Calculated properties

| compound | case | method | average Hf 4f7/2 core-electron binding energy (CEBE) in the core-hole approach [eV] | site-to-site spread in Hf 4f7/2 binding energy (max − min) [eV] |
|---|---|---|---|---|
| β-B2HfO5 | element: Hf | r²SCAN, with a core hole | 15.04 | 0.00 |